Simulation summary

r²SCAN+rVV10 gives the band of the bend of OH bonded to Si (mixed with the Si-O stretch of OH bonded to Si; the 2nd highest in wavenumber of 3 such; one mode per cell) at the reacting site before the step O-H* + (O)2Hf(NEtMe)2* → (O)3Hf(NEtMe)* + HNEtMe (earlier: Hf(NEtMe)4 binds at O-H and loses NEtMe as HNEtMe, then the grafted group loses NEtMe as HNEtMe to another O-H) on amorphous SiO2 with 4.1 OH per nm² (1.5 nm² cell) (remark: one small patch, and a learned potential made the glass) a contribution of the assigned motion to the band of 56 %.